Computed values

According to r2SCAN ΔSCF, the Te_{Si}–S_{Si} pair in diamond cubic Si (charge +2, atom: Te with 3 Si at 2.57 Å and 1 S at 3.22 Å, part of the defect) (remark: such values missed their lab check, which had only other elements; one k-point can split like atoms by about 0.3 eV) has a ΔEB(Te 3d) relative to Te_Si (q = +2) of -0.83 eV, a Te 3d initial-state CLS vs. Te_Si (q = +2) of -0.97 eV and a final-state component of the Te 3d CLS (vs. Te_Si with q = +2) of 0.14 eV.